B for Ge in the film (site 3, with 4 Ti and 3 Si as neighbours) at a contact of amorphous Ti0.50(Si,Ge)0.50 on Si0.5Ge0.5, wide sample 3 by r2SCAN (VASP, relaxed) -> segregation energy E_seg from the bulk -0.94 eV, Φ_Bn shift -0.041 eV, dopant-induced volume change -16.8 Å3
Σ5(310) grain boundary in rhodium with boron segregated to interstitial site 1 by r2SCAN (VASP, on a learned potential's structure, cutoff ev: 450, mesh ang: 32, semicore: True) -> energy of segregation per defect -1.13 eV
Mo Σ3(111) grain boundary with a vacancy at the loose site by r²SCAN -> energy of segregation per defect -3.01 eV, excess volume 0.274 Å
O2 on 1 ML Ru/Re(0001) at an oxygen coverage of 3/4 ML by BEEF-vdW (VASP) -> O2 dissociation barrier height 0.40 eV, reaction energy for dissociative O2 adsorption -2.88 eV, work function of the surface without the incoming O2 6.60 eV
O on Tc–Re–Tc(0001) under +1% strain by r2SCAN (VASP, free layers: 2, k points: 12, layers: 4, spin orbit: False) -> O adatom adsorption energy (1/4 ML) -3.84 eV, frequency of the oxygen vibration normal to the surface at 1/4 ML coverage 515 cm-1
O-decorated (10-13) grain boundary of Ru (interstitial site no. 1) by r²SCAN -> energy of segregation per defect -1.30 eV, specific grain-boundary energy -0.14 J/m^2, excess volume 0.447 Å
oxygen on two atomic layers of rhenium supported on the (111) face of aluminum by the mean of r2SCAN and BEEF-vdW -> O adatom adsorption energy (1/4 ML) -3.64 eV, differential O adsorption energy from 1/4 to 1/2 ML -3.64 eV, adsorption energy of oxygen on increasing the coverage from 1/2 to 1 ML -3.12 eV, adsorption-induced work-function shift ΔΦ at θ = 1/4 ML -0.06 eV, energy change on swapping the surface and subsurface layers under oxygen 0.00 eV atom⁻¹
Σ27(115) grain boundary in Rh with O at interstitial site 1 by r2SCAN (VASP, on a learned potential's structure, cutoff ev: 450, mesh ang: 32, semicore: True) -> energy of segregation per defect -1.67 eV, specific grain-boundary energy -0.0100 J/m^2
+7.5%-strained Ru(1 ML)/Ir(111) surface with adsorbed oxygen by the mean of r2SCAN and BEEF-vdW -> O adatom adsorption energy (1/4 ML) -3.37 eV, differential O adsorption energy from 1/4 to 1/2 ML -2.59 eV, adsorption-induced work-function shift ΔΦ at θ = 1/4 ML 0.27 eV, frequency of the oxygen vibration normal to the surface at 1/4 ML coverage 411 cm-1, energy change on swapping the surface and subsurface layers under oxygen 0.18 eV atom⁻¹
Mo Σ3(111) with S_i at each of GB sites 1 and 3 by r²SCAN -> energy of segregation per defect -2.20 eV, excess volume 1.89 Å
C-decorated (10-14) grain boundary of Ru (interstitial site no. 1) by LDA (SIESTA, on a learned potential's structure, single-ζ) -> specific GB resistivity γ 0.637 fΩ m²
insertion of AlF into the H3Si–OH bond by MP2 (Psi4, basis: jun-cc-pV(Q+d)Z) -> insertion barrier relative to separated reactants 47.32 kJ/mol
O2 on the oxygen-precovered (110) surface of vanadium (1/2 monolayer O) by r2SCAN (VASP, free layers: 2, k points: 12, layers: 4) -> O2 dissociation barrier height 0.00 eV, reaction energy for dissociative O2 adsorption -8.85 eV, work function of the surface without the incoming O2 5.27 eV
Pt migration along the O-Si⁴⁺-O pathway at the Si(110)/SiO2 interface under -0.1% strain (model G, around site 18, Si-O-Si angles 137° and 153°) by HSE -> formation energy referenced to the atom in crystalline Si 2.24 eV, reaction energy ΔE for the diffusion step 1.48 eV, migration energy 2.86 eV
O adsorbed on monolayer Ru on Pt(111) after exposure to 30 L of O2 at 200 K by r2SCAN (VASP) -> ΔE_ads for the last O atoms to adsorb -2.41 eV, mean adsorption energy of oxygen -2.88 eV
O on Ni–Co–Ni(111) under +1.5% strain by r2SCAN (VASP, four layers) -> O adatom adsorption energy (1/4 ML) -2.40 eV, adsorption-induced work-function shift ΔΦ at θ = 1/4 ML 0.93 eV
wide sample 7 of the Si0.5Ge0.5/amorphous Ti0.50(Si,Ge)0.50 interface with Ga in place of Si at site 1 of layer 2 (surrounded by 2 Ge and 2 Si) by r2SCAN (VASP, relaxed, k points: 3) -> segregation energy E_seg from the bulk -0.59 eV, Φ_Bn shift 0.103 eV, dopant-induced volume change 0.540 Å3
a Σ5(310) grain boundary in Ir with S for its roomy atom by r2SCAN (VASP, on a learned potential's structure, cutoff ev: 450, mesh ang: 32) -> energy of segregation per defect -2.22 eV
Al for Si in plane 2 (site 2, with 2 Ge and 2 Si as neighbours) at a contact of amorphous Ti0.50(Si,Ge)0.50 on Si0.5Ge0.5, sample 3 by r2SCAN (VASP, unrelaxed, k points: 4) -> segregation energy E_seg from the bulk -0.38 eV, Φ_Bn shift 0.330 eV
Cu Σ5(310) GB + 3 O_i (sites 1, 2, 3) by PET-MAD (a learned potential) -> energy of segregation per defect -1.08 eV, specific grain-boundary energy -1.62 J/m^2, excess volume 1.51 Å
arsenic atom replacing silicon at film site 11, with 4 titanium and 3 silicon neighbours, in wide sample 5 of an amorphous Ti0.50Si0.50 contact to silicon by HSE06 (VASP, unrelaxed) -> segregation energy E_seg from the bulk -0.42 eV, Φ_Bn shift -0.008 eV
O2 on Os(0001) with no preadsorbed species by r2SCAN (our DFT code, free layers: 2, k points: 12, layers: 4) -> O2 dissociation barrier height 0.00 eV, reaction energy for dissociative O2 adsorption -5.31 eV, work function of the surface without the incoming O2 5.38 eV
Σ9(114) grain boundary in Cu with C at interstitial site 1 by r²SCAN -> energy of segregation per defect -0.2 eV, specific grain-boundary energy 0.61 J/m^2, excess volume 0.439 Å, specific GB resistivity γ 0.403 fΩ m²
Σ17(530) grain boundary in Mo with substitutional O at the loose site by LDA (SIESTA, on a learned potential's structure, single-ζ) -> specific GB resistivity γ 1.015 fΩ m²